rhombohedral GaAlN2 [No. 160], (10-10)-plane biaxial strain: +1% | DFT-PBEsol (remark: without LO-TO splitting) | highest phonon wavenumber at q = 0 (without LO–TO splitting) 761 cm-1
orthorhombic S [No. 63], at 6 GPa | rVV10 | lowest zone-center optical phonon frequency (negative if imaginary) 97.83 cm-1
orthorhombic Zr2Ti2SiGe [No. 74] | DFT-HSE06 | V/N 18 Å³/atom
Rb2ZnO2 [Ibam] | evGW0@r2SCAN | calculated direct gap E_g,dir 4.190 eV
tetragonal LaPdSi [No. 109], +0.75% axial strain in the [110] direction | DFT-PBEsol (remark: without LO-TO splitting) | highest phonon wavenumber at q = 0 (without LO–TO splitting) 323 cm-1
monoclinic Ba2SnPbO6 [No. 12], +1% axial strain in the [100] direction | DFT-HSE06 | longest Ba–X distance (X = first-shell neighbor) 3.230 Å | mean transverse strain ε_trans -0.254 %
rhombohedral PbHgSe2 [No. 160] | TPSS | directional harmonic mean hole mass ⟨1/m_h*⟩⁻¹ 1.097 m_e
tetragonal MgO [No. 87] | DFT-HSE06 | calculated band gap 4.9 eV; vs experiment: MgO (magnesia, Fm-3m): band gap = 7.8 eV